Calculated properties

Compound  Space group  Case  Theory  Remark  Result  experiment
cubic Co3NiFe8  #221  indium substitutional on iron (InFe), substitution level 1/16  AM05  doubtful: it includes the strain energy of another functional's geometry  substitution energy E_sub -0.43 eV  -
trigonal Cd2AsBr  #156  -  GGA-PBE  -  DOS within ~0.4 eV of EF 0.122 states/eV per atom  -
Si3Ge2Sn  P3m1  (11-20) surface, 4.0 Å film, hydrogen-capped  HSE03  -  calculated bandgap 2.58 eV  -
orthorhombic AgCuAl2  #44  (100) slab, 4.4 Å thin film  GGA-PBE  -  average distance from each atom to its closest neighbor 2.554 Å; geometric slab thickness excluding atomic radii 2.932 Å; minimum nearest-neighbour distance 2.432 Å  -
orthorhombic PdPtSTe  #25  bismuth substitutional on platinum (BiPt), with 12.5% bismuth  GGA-PBEsol  -  DOS within ~0.4 eV of EF 0.239 states/eV per atom  -
B2 CoFe  -  (110) slab, 6.0 Å thin film  GGA-PBEsol  -  magnetic moment per atom 2.26 μ_B/atom  -
tetragonal TiAl  #129  (100) slab, 9.8 Å thin film  r²SCAN  -  DOS within ~0.2 eV of EF 0.875 states/eV per atom  -
monoclinic BiSbSeTe2  #11  -  GGA-PBE  doubtful: it includes the strain energy of another functional's geometry  formation enthalpy -0.23 eV per atom  -
cubic Ta6GeSi  #200  aluminum substitutional on silicon (AlSi), substitution level 1/4  r²SCAN  -  lattice parameter along the a axis 5.138 Å; average bond length at the dopant site (12 nearest neighbors) 2.907 Å; change in average atomic volume 0.612 %  -
WN  P63/mmc  (10-10) surface, 4.9 Å film  GGA-PBEsol  -  average distance from each atom to its closest neighbor 2.103 Å; geometric slab thickness excluding atomic radii 3.678 Å; minimum nearest-neighbour distance 2.103 Å  -
trigonal Ge7Si5  #156  antimony substitutional on silicon (SbSi) (site 4 of 5), substitution level 1/15  GGA-PBEsol  -  substitution energy E_sub 0.78 eV  -
tetragonal Ni4AgCuSnSb  #119  -  GGA-PBEsol  -  volume 13.5 A^3/atom  -
orthorhombic Cd2Hg2ZnS5  #44  (100) slab, 8.1 Å thin film  GGA-PBEsol  -  average distance from each atom to its closest neighbor 2.423 Å; geometric slab thickness excluding atomic radii 6.692 Å; minimum nearest-neighbour distance 2.288 Å  -
hexagonal TiMoS2Se2  #187  neutral sulfur antisite on the selenium site (SSe), 24-atom supercell  r2SCAN+D3(BJ)  doubtful  DOS within ~0.4 eV of EF 0.310 states/eV per atom  -
orthorhombic Fe2Co  #69  (100) slab, 4.3 Å thin film  GGA-PBE  -  average distance from each atom to its closest neighbor 2.397 Å; geometric slab thickness excluding atomic radii 2.757 Å; minimum nearest-neighbour distance 2.389 Å  -
orthorhombic CoB  #62  (001) slab, 5.8 Å thin film  AM05  doubtful: it includes the strain energy of another functional's geometry  γ_surf 3.59 J m-2  -
CoSn2  I4/mcm  neutral Sn vacancy, 24-atom cell  GGA-PBEsol  -  mean outward displacement of first-shell atoms from the defect site -0.018 Å; maximum host-atom displacement 0.225 Å  -
cubic BaSrTi2O6  #225  -  rSCAN  doubtful: it includes the strain energy of another functional's geometry  alloy formation enthalpy from the I4/mcm parent compounds SrTiO3 and BaTiO3 9.085 meV per atom  -
monoclinic MgZnO2  #8  (010) slab, 8.1 Å thin film  PET-OMat-S+D3(BJ) (machine-learned potential)  -  γ_surf 1.46 J m-2  -
monoclinic MgZn3O4  #8  (010) slab, 6.5 Å thin film  PBE0@PBE  -  electron affinity (EA) 3.48 eV  -
monoclinic CoNiGeSi  #4  -  GGA-PBE  -  DOS within ~0.2 eV of EF 0.474 states/eV per atom  -
tetragonal Cs5Sr2Sb3  #139  (100) slab, 11.7 Å thin film  SevenNet-l3i5 (machine-learned potential)  -  γ_surf 0.09 J m-2  -
ZrO2  -  (100) film, about 7 Å thick, with S for the outermost O  HSE06@PBE  -  ionization potential (IP) 7.20 eV  -
beta-Ge3N4  -  neutral vacancy on the nitrogen sublattice (VN) (site 1 of 2), 28-atom host supercell, N-rich regime  GGA-PBEsol  doubtful  ΔEf 2.60 eV  -
monoclinic Al2InB3Sb6  #8  -  HSE06  -  calculated bandgap 0.00 eV  -
rhombohedral Sr5Al9  #166  -  GGA-PBE  -  DOS within ~0.4 eV of EF 0.457 states/eV per atom  -
monoclinic Hf2TiVO8  #10  neutral vanadium antisite on the hafnium site, 24-atom supercell  GGA-PBE  -  total spin magnetic moment of the cell 3 μB; largest local magnetic moment (spin contribution) 0.769 μB  -
monoclinic HfTe3  #11  sheet, 2-layer slab  PBE+D3(BJ)  -  workfunction 4.65 eV  -
orthorhombic Y3Sc5N8  #25  neutral vacancy on the nitrogen sublattice (VN) (site 1 of 6), 32-atom cell, chemical potentials of the pure elements  GGA-PBEsol  -  ΔEf 3.30 eV  -
trigonal MgCdTe2  #156  neutral vacancy on the cadmium sublattice (VCd), 36-atom cell, chemical potentials of the pure elements  LAK  doubtful: it includes the strain energy of another functional's geometry  ΔEf 2.98 eV  -
rutile-type SiO2  -  (100) slab, 8.4 Å thin film  MACE-MPA-0 (machine-learned potential)  -  γ_surf 0.98 J m-2  SiO2 (phase not stated): mean surface energy = 0.287 J/m² (surface free energy in vacuo)
orthorhombic LaAu  #63  (010) slab, 11.4 Å thin film  GGA-PBEsol  -  DOS within ~0.2 eV of EF 1.018 states/eV per atom  -